First-principles data

PBEsol run on Ba2SrY3Ag3In3 (Imm2) finished: mean bond length at the Ba site for 8-fold coordination = 3.379 Å
HSE06+D3(BJ) run on TiNbSe (P4/nmm) (remark: doubtful: it includes the strain energy of another functional's geometry) finished: formation energy per atom = -0.87 eV/atom
PBEsol+U+SOC run on Cs2CdNiF6 (Fm-3m) (remark: not the ground state) finished: computed E_gap = 3.87 eV
r2SCAN run on Sr2Zn2Sb2O (P63/mmc), neutral O vacancy, 42-atom cell finished: computed largest E_g near the Fermi energy = 0.961 eV, computed gap between the highest occupied and lowest unoccupied levels = 0.961 eV
vdW-DF3-opt2 run on NbTe2, substitutional In on the Nb site (InNb) in a sheet, 1 in 12 finished: computed gap between the highest occupied and lowest unoccupied levels = 0.000 eV
MACE-MPA-0 (machine-learned potential) run on BaPdInSn2 (I4mm) finished: formation energy per atom = -0.60 eV/atom
r2SCAN run on Rb2TeO2F4 (I4/m), (101) surface, 20.4 Å film finished: electron affinity χ = 2.59 eV
MS1 run on Sc4HfCu5 (P4/mmm) (remark: doubtful: it includes the strain energy of another functional's geometry) finished: formation energy per atom = -0.28 eV/atom
r2SCAN run on LuScO2 (R-3m), S substituting for O, 3.12% S finished: lattice parameter along the a axis = 3.477 Å, unit-cell parameter c = 18.46 Å, mean dopant-site bond length (CN = 4) = 2.501 Å, relative change in mean atomic volume = 1.579 %
HISS run on (10-10)-oriented CoPt5 surface (P-62m), 8.2 Å film finished: work function = 4.87 eV
HISS run on La4As3Se (P2/c), neutral As vacancy (VAs) (site 2 of 3), 32-atom cell finished: DOS within ~0.4 eV of E_F = 0.273 states/eV per atom
rev-vdW-DF2 run on Pb2CdO2Cl2 (C2/m), free-standing 2D crystal, 1 layer finished: computed E_gap = 3.17 eV
r2SCAN+D3(BJ)-ATM run on ZrTi2SnS8 (P2/m), neutral interstitial Sn (Sn_i), 24-atom cell, from the pure elements finished: energy of formation = 0.48 eV
HSE06 run on InP, substitutional Bi on the In site (BiIn), 1 in 16 finished: computed largest E_g near the Fermi energy = 0.884 eV, computed gap between the highest occupied and lowest unoccupied levels = 0.884 eV [experiment: undoped InP (F-43m): band gap = 1.35 eV (300 K)]
HSE06 run on Zr3NiAuCuAl3 (P3) finished: DOS within ~0.4 eV of E_F = 0.354 states/eV per atom
r2SCAN run on (100)-oriented Ba2SrGe6 surface (Immm), 7.0 Å film finished: surface energy σ = 0.68 J/m²